Calculated properties

Calculations on Co at the Ga position in hexagonal InGaO$_{3}$ (1/8 substitution) with BEEF-vdW (remark: doubtful: the run may have ended in a false, metastable or unconverged electronic or spin state) yield a cell spin magnetic moment of 2.003 μB and a largest local magnetic moment (spin contribution) of 1.682 μB. With r2SCAN, we obtain for a neutral S-on-Sn antisite in Pb3SnSSe3 (Amm2) (32-atom cell, from the pure elements) a defect formation energy of 2.09 eV.